{"compound": "beta-silicon nitride", "space_group": "P63/m, #176", "system": "indium incorporated on the silicon sublattice (In_Si), defects of charge -1 at 1×10²⁰ cm⁻³, no scattering by free electrons or holes, mean over crystal directions", "method": "r2SCAN + T-matrix and Boltzmann transport", "remark": "this method missed its lab check on dopants that give free carriers; the defect's scattering is probably a little low; may not be converged in the phonon mesh; this method makes the pure crystal's conductivity far too high", "1/κ_defective − 1/κ_pristine at 300 K [m K/kW]": 11}